Simulation summary

PET-OMat-S (machine-learned potential) gives AlGa2PSb2 [P3m1, No. 156] (ε_biax = -1% in the (10-10) plane) a lowest optical phonon at the zone centre (negative if imaginary) of 40.35 cm⁻¹.
r2SCAN+D3(BJ) gives PtV2S4Se2 [P3m1, No. 156] a density of states within about 0.2 eV of the Fermi level of 0.412 states/eV per atom, a spin polarisation near the Fermi level of 78.16 % and a largest spin moment on one atom of 1.284 μB.
optPBE-vdW gives Al2Ca3Se6 [R3, No. 146] an energy of formation of -1.43 eV per atom.
r2SCAN meta-GGA predicts that rock salt CaSe [Fm-3m, No. 225] has a Poisson's ratio (Hill average) of 0.219, a longitudinal speed of sound in a polycrystal of 5.162 km/s, a transverse speed of sound in a polycrystal of 3.098 km/s and an elastic Debye temperature of 343.3 K.